Computed values

According to r2SCAN+rVV10, an ultrathin sheet of V2ZrHf2Se10 in C2/m, monoclinic (1L) has a density of states within about 0.2 eV of the Fermi level of 0.272 states/eV per atom, a spin polarisation near the Fermi level of 61.21 % and a largest spin moment on one atom of 1.454 μB.
According to HSE06, Na substituting for Ta (NaTa) (3-fold site) in AlTa4C3 MAX phase (12.5% Na-doped) has a density of states within about 0.4 eV of the Fermi level of 0.253 states/eV per atom.
At the HSE06 level, FeRu2V5(100) in I4/mmm, tetragonal (10.3 Å slab) (remark: doubtful: it includes the strain energy of another functional's geometry) shows a surface energy of 3.1 J/m2.
According to r2SCAN, NbTaN in Cm, monoclinic has a volume of 13 Å³/atom.
According to MACE-MPA-0 (machine-learned potential), Mo3VTa8 in I4mm, tetragonal has a transverse speed of sound in a polycrystal of 1.990 km/s and an elastic Debye temperature of 259.2 K.
According to HSE06, NbTaV2O8(001) in Immm, orthorhombic (10.0 Å slab) has a largest spin moment on one atom of 1.655 μB.
According to BEEF-vdW, FePdOTe(101) in P4/nmm, tetragonal (10.5 Å slab) (remark: doubtful: the cells may differ in a second way, such as a distortion that only some of them made, so their differences needn't come from the stated change) has a density of states within about 0.2 eV of the Fermi level of 0.727 states/eV per atom, a spin polarisation near the Fermi level of -48.29 % and a largest spin moment on one atom of 3.450 μB.
According to PET-MAD-S 1.6 (machine-learned potential), SnPb2SSe2 in Imm2, orthorhombic has a formation energy of -0.6 eV/atom.
According to r2SCAN+D3(BJ)-ATM, K2NiF4-type SnBa2O4 has a calculated widest gap near the Fermi level of 3.507 eV and a calculated gap between filled and empty levels of 3.507 eV.
According to r2SCAN, Cs2Li2TiSe4 in C222 has an electron effective mass of 1.86 m_e.
According to PBEsol+DMFT, Y substituting for Hf in HfCrPt6 in P4/mmm (1 in 4) has a largest lasting moment of a d shell in the paramagnet of 3.758 μB and a largest instantaneous moment of a d shell of 3.948 μB.
According to SCAN, HgBa2AsSb(100) in P21/m, monoclinic (15.3 Å slab) has an electron affinity of 2.5 eV.
According to r2SCAN, Bi substituting for Te (site 2 of 2) in Ag2ZnSnSTe3 in Cm (1 in 12) (remark: doubtful) has a substitution energy of 1.1 eV.
At the HSE12 level, a slab model of the (10-10) surface of AlK2F6 (film thickness ~10 Å, plane indexed on the ordered lattice) shows a density of states within about 0.2 eV of the Fermi level of 0.490 states/eV per atom.
According to r2SCAN+rVV10, In substituting for Sb (InSb) (next to 3 Cr and 3 Fe) in Fe3CrSb4 in P-3m1, trigonal (on 1 of 16 sublattice sites) (remark: doubtful: it includes the strain energy of another functional's geometry) has a substitution energy of 0.4 eV.
At the r2SCAN level, Pt5Ru3(110) in P4/mmm, tetragonal (7.7 Å slab) shows a work function of 5.4 eV.
At the r2SCAN level, Zn substituting for Al (ZnAl) in Rh2O3(II)-type Al2O3 (on 1 of 16 sublattice sites) shows a net spin moment of the cell of 1 μB and a largest spin moment on one atom of 0.210 μB.
At the MS-B86bl level, Bi substituting for Si (BiSi) in Pd2Si in Fm-3m, cubic (on 1 of 8 sublattice sites) shows a substitution energy of 2.5 eV.
At the optB88-vdW level, CuV3(010) in Cmmm, orthorhombic (9.7 Å slab) (remark: doubtful: it includes the strain energy of another functional's geometry) shows a surface energy of 2.4 J/m2.
At the r2SCAN level, Pb substituting for In (PbIn) in AlInLi2Se4 in I-42m, tetragonal (on 1 of 4 sublattice sites) shows a calculated widest gap near the Fermi level of 0.378 eV and a calculated gap between filled and empty levels of 0.000 eV.
According to LDA, an ultrathin sheet of MoTaS2Te2 in Pm, monoclinic (2L) has a density of states within about 0.2 eV of the Fermi level of 0.646 states/eV per atom.
According to optPBE-vdW, a neutral Pd-on-Pt antisite defect (PdPt) in Ga4Pd3Pt in R3, rhombohedral (cell size N_atoms = 32) has a density of states within about 0.4 eV of the Fermi level of 0.272 states/eV per atom.
At the MACE-MPA-0 (machine-learned potential) level, AlGa2Zr in I-4m2, tetragonal (remark: without LO-TO splitting) shows a highest zone-center phonon of 266 cm-1.
According to PET-OMat-S (machine-learned potential), CaSr3S4 in Cmmm, orthorhombic has a formation energy of -2.1 eV/atom.